First-principles data

Formula & Case & Theory & Remark & Tensile surface stress along the 5.19 Å in-plane lattice vector (compression negative) [N/m] & Surface stress component perpendicular to the 5.19 Å axis (positive in tension) [N/m] & Absolute in-plane shear surface stress parallel to the 5.19 Å cell edge [N/m] \\
\hline
free-standing wurtzite (P6_3mc) GaN(11-20) slab with 10 cation layers & 1 H2O(ads) per side per cell, cell area 29 Å² & r2SCAN+rVV10 & not checked against measurements & -0.30 & -0.27 & 0.00 \\